DFT results

amorphous In-Ga-Zn-O (In:Ga:Zn = 3:1:2), In atom (with a share of the trapped electrons; neighbours O at 2.12, 2.13, 2.14 and 2.29 Å; nearest metal Ga at 2.64 Å; 1.69 Å from the defect) at an O vacancy (charge 0; the missing O was bonded to 2 In, 1 Ga and 1 Zn; nearest metals In at 1.7 Å, Ga at 1.8 Å, In at 2.7 Å, Zn at 2.7 Å and Ga at 3.6 Å) | r2SCAN (remark: not checked against measurements; a learned potential made the glass; with the core hole its sign may differ) | initial-state In 1s binding-energy shift (relative to its element's mean in the defect-free film): -0.21 eV | initial-state In 1s binding-energy shift (relative to the same atom without the defect): 0.05 eV
a-InGaZnO4 (low density, 5.53 g/cc), In atom (bonded to 5 O; 3.93 Å from the defect) at an O vacancy with one H 3.2 Å away (charge -1; as H on metal; the missing O was bonded to 3 In and 1 Ga; the metals nearest to the vacant site are Zn at 1.4 Å, In at 1.8 Å, In at 2.3 Å, Ga at 3.0 Å and Ga at 3.5 Å) | r2SCAN (remark: not checked against measurements; a learned potential made the glass; metals trap two of the electrons, and in HSE06 such forms are almost never as stable as charge +1; includes a lasting rearrangement of the glass; without the cell's charged background, about 0.2 eV higher per unit of positive charge; with the core hole its sign may differ) | initial-state In 1s binding-energy shift (relative to its element's mean in the defect-free film): 0.30 eV | initial-state In 1s binding-energy shift (relative to the same atom without the defect): 0.03 eV
amorphous indium-zinc oxide (2:1 In:Zn), In atom (bonded to 5 O; 3.69 Å from the defect) at an O vacancy with one H 3.7 Å away (charge -1; as H on metal; the missing O was bonded to 1 In and 2 Zn; the metals nearest to the vacant site are Zn at 1.7 Å, In at 1.8 Å, Zn at 1.8 Å, Zn at 3.0 Å and In at 3.4 Å) | r2SCAN (remark: not checked against measurements; a learned potential made the glass; it may ionize in a larger cell; metals trap two of the electrons, and in HSE06 such forms are almost never as stable as charge +1; without the cell's charged background, about 0.2 eV higher per unit of positive charge; with the core hole its sign may differ) | initial-state In 1s binding-energy shift (relative to its element's mean in the defect-free film): 0.00 eV | initial-state In 1s binding-energy shift (relative to the same atom without the defect): 0.21 eV
amorphous indium-zinc oxide (5:1 In:Zn), In atom (bonded to 6 O; 3.23 Å from the defect) at an O vacancy holding two H (charge +2; as one H on metal and a hydroxyl; the missing O was bonded to 3 In; nearest metals In at 2.0 Å, In at 2.1 Å, In at 2.3 Å, Zn at 3.4 Å and In at 3.6 Å) | r2SCAN (remark: not checked against measurements; a learned potential made the glass; without the cell's charged background, about 0.2 eV higher per unit of positive charge; with the core hole its sign may differ) | initial-state In 1s binding-energy shift (relative to its element's mean in the defect-free film): 0.25 eV | initial-state In 1s binding-energy shift (relative to the same atom without the defect): 0.28 eV
amorphous In-Ga-Zn-O (In:Ga:Zn = 2:1:3), In atom (bonded to 5 O and 1 H; to 6 O without the defect; 2.12 Å from the defect) at an O vacancy holding one H (charge -1; as H on metal; the missing O was bonded to 1 In and 3 Zn; nearest metals Zn at 2.0 Å, Zn at 2.2 Å, In at 2.2 Å, Zn at 2.4 Å and Zn at 3.2 Å) | r2SCAN (remark: not checked against measurements; a learned potential made the glass; it may ionize in a larger cell; metals trap two of the electrons, and in HSE06 such forms are almost never as stable as charge +1; without the cell's charged background, about 0.2 eV higher per unit of positive charge; with the core hole its sign may differ) | initial-state In 1s binding-energy shift (relative to its element's mean in the defect-free film): 0.55 eV | initial-state In 1s binding-energy shift (relative to the same atom without the defect): 0.47 eV
amorphous In-Ga-Zn-O (In:Ga:Zn = 5:1:3), In atom (with a share of the trapped electrons; neighbours O at 2.14, 2.23, 2.23 and 2.32 Å; nearest metal In at 2.97 Å; 1.98 Å from the defect) at an O vacancy holding one H (charge -1; as H on metal; the missing O was bonded to 3 In and 1 Zn; nearest metals In at 1.6 Å, In at 2.0 Å, Zn at 2.1 Å, In at 2.7 Å and In at 3.4 Å) | r2SCAN (remark: not checked against measurements; a learned potential made the glass; it may ionize in a larger cell; metals trap two of the electrons, and in HSE06 such forms are almost never as stable as charge +1; without the cell's charged background, about 0.2 eV higher per unit of positive charge; with the core hole its sign may differ) | initial-state In 1s binding-energy shift (relative to its element's mean in the defect-free film): 0.60 eV | initial-state In 1s binding-energy shift (relative to the same atom without the defect): 0.44 eV
amorphous In-Ga-Zn-O (In:Ga:Zn = 2:1:2), In atom (bonded to 6 O; 3.76 Å from the defect) at interstitial H (charge -1; as H on metal; nearest metals In at 1.8 Å, Zn at 1.9 Å, Ga at 2.7 Å, Zn at 2.8 Å and In at 3.6 Å) | r2SCAN (remark: not checked against measurements; a learned potential made the glass; usually not the lowest form at this charge; includes a lasting rearrangement of the glass; without the cell's charged background, about 0.2 eV higher per unit of positive charge; with the core hole its sign may differ) | initial-state In 1s binding-energy shift (relative to its element's mean in the defect-free film): -0.08 eV | initial-state In 1s binding-energy shift (relative to the same atom without the defect): 0.02 eV
amorphous In-Ga-Zn-O (In:Ga:Zn = 2:3:1), In atom (bonded to 6 O; 3.31 Å from the defect) at interstitial H (charge -1; as H on metal; nearest metals In at 2.0 Å, In at 2.0 Å, Ga at 2.6 Å, Zn at 3.2 Å and In at 3.3 Å) | r2SCAN (remark: not checked against measurements; a learned potential made the glass; usually not the lowest form at this charge; without the cell's charged background, about 0.2 eV higher per unit of positive charge; with the core hole its sign may differ) | initial-state In 1s binding-energy shift (relative to its element's mean in the defect-free film): -0.24 eV | initial-state In 1s binding-energy shift (relative to the same atom without the defect): -0.07 eV